Fe5CoP3 (Amm2) / r²SCAN / magnetic moment: 0.93 μB/atom
SnMgLaBr (P-3m1, #164) / r²SCAN+rVV10 / computed excess of a free layer's least direct gap over its band gap: 0.37 eV / depth of a free layer's highest filled level below the vacuum's: 4.31 eV / step in the vacuum level across a free layer: 0.00 eV / computed excess of a free layer's band gap over the crystal's: 0.14 eV / net moment of a free layer: 0 μB per nm²
Fe3MoO6 (R-3) / r²SCAN+U / magnetic moment: 0.00 μB/atom
Ca2RuO4 (dicalcium ruthenate) (Pbca, #61) / r²SCAN / density: 4.56 g/cm³ / energy above competing phases: 21 meV/atom / cohesive energy: 5.50 eV/atom